| Formula | Symmetry | Method | ωp [eV] | rms band velocity at the Fermi level [×10⁵ m/s] | Product of electrical resistivity ρ and carrier mean free path λ [×10⁻¹⁶ Ω m²] | Lowest plasma frequency ωp [eV] | max. plasma freq. [eV] | Figure of merit ρλ along the optimal transport axis [×10⁻¹⁶ Ω m²] |
|---|---|---|---|---|---|---|---|---|
| ClLa₄P₂Se | P2/m | r2SCAN+rVV10 | 3.47 | 5.52 | 23.7 | 2.74 | 3.81 | 20.1 |
| KCuSbI6 | C2 | r2SCAN+U+rVV10 | 1.93 | 3.98 | 56.5 | 1.39 | 2.48 | 37.3 |
| Co₃N₃Ti₄Y₂ | C2/c | r2SCAN | 1.60 | 1.42 | 29.7 | 1.35 | 1.82 | 23.7 |
| FeO₃Sr | C2/m | r2SCAN+U | 0.71 | 1.84 | 212 | 0.19 | 0.94 | 123 |